DFT results

[MVS] Fe4GaIr2Sn [P-4m2], fixed Fe4Ir2GaGe cell: magnetic moment per atom = 1.46 μB/atom
[DFT-LDA] Au4Cu3Mn2 [C2/m]: magnetic moment per atom = 0.89 μB/atom
[DFT (PBEsol)] MnFeGe [Pmmn]: magnetic moment per atom = 1.58 μB/atom
[PBEsol+SOC] Co4CuTi [F-43m]: magnetic moment per atom = 0.73 μB/atom
[hybrid DFT (HSE06)] Mn2IrO4 [Imma], Imma order with 46% unlike pairs (remark: not the ground state): magnetic moment per atom = 1.29 μB/atom
[DFT (PBEsol)] Mo4Rh3Ni3 [P3m1]: magnetic moment per atom = 0.06 μB/atom
[DFT (PBEsol)] CoInNi2 [P4/mmm]: magnetic moment per atom = 0.51 μB/atom
[DFT (r2SCAN)] MnO3Pt [R-3]: magnetic moment per atom = 0.00 μB/atom
[MGGAC] Mn2NbZr [P4/mmm]: magnetic moment per atom = 0.10 μB/atom
[DFT (r2SCAN)] PuRu2Si2 [Fmmm], biaxial ε∥ = +2.4%, (001) plane (remark: not the ground state; doubtful: the cell isn't fully relaxed): magnetic moment per atom = 0.03 μB/atom
[DFT (PBEsol)] CsMnO6Ru [P-31m] (remark: doubtful): magnetic moment per atom = 0.20 μB/atom
[DFT (PBEsol)] Fe5SiSn2 [Cmmm], [010] axis strained uniaxially by +3% (remark: not the ground state): magnetic moment per atom = 0.20 μB/atom
[DFT (PBEsol)] Mn2Ga3 [P-3m1], spins ferromagnetic: magnetic moment per atom = 0.64 μB/atom
[DFT (r2SCAN)] Fe4Ni [I4/m]: magnetic moment per atom = 2.34 μB/atom; vs experimental value: Fe0.8Ni0.2 (alloy): saturation moment per atom 2.22 μB
[DFT (r2SCAN)] Fe4Pd3Pt [I4/mmm], (001)-layered antiferromagnetic order: magnetic moment per atom = 0.00 μB/atom
[DFT (PBEsol)] Mg2ZrCrN4 [P2/m]: magnetic moment per atom = 0.25 μB/atom